crystal  symmetry  system  functional  remark  result
FrNa2P  Pmmn  -  r2SCAN+D4  -  mean electron mass 0.12 electron masses
Sn5Ge3Si4  P3m1, No. 156  antimony dopant on a germanium site (site 1 of 3), substituted fraction x = 1/9  r²SCAN  -  lattice constant a 4.210 Å; lattice constant c 21.12 Å; mean distance from the doped site to its 4 nearest neighbours 2.760 Å; change in volume per atom 1.648 %
HfSnSSe3  -  neutral selenium-site vacancy (site 2 of 3) in a sheet, pure-element reservoirs, 24-atom supercell  HSE  -  defect formation energy 1.05 eV
Zr10NiSnSb4  C2, No. 5  neutral zirconium-site vacancy (15-fold site), pure-element reservoirs, 32-atom supercell  HSE  doubtful: it includes the strain energy of another functional's geometry  defect formation energy 2.44 eV